DFT results

Calculations on an O atom (bonded to 3 In and 1 Ga; to 1 In, 1 Ga and 1 Zn without the defect; 3.68 Å from the defect) at interstitial H (charge -1; as a hydroxyl; nearest metals Zn at 2.6 Å, In at 2.7 Å, In at 2.7 Å, Ga at 3.0 Å and Ga at 3.3 Å) in InGaZnO4 in a low-density amorphous state at 5.24 g/cm³ with r²SCAN (remark: such values missed their lab check; a learned potential made the glass; metals trap two of the electrons, and in HSE06 such forms are almost never as stable as charge +1; includes a lasting rearrangement of the glass) yield a ¹⁷O QCC (C_Q) of -3.06 MHz and a quadrupolar asymmetry of 0.89.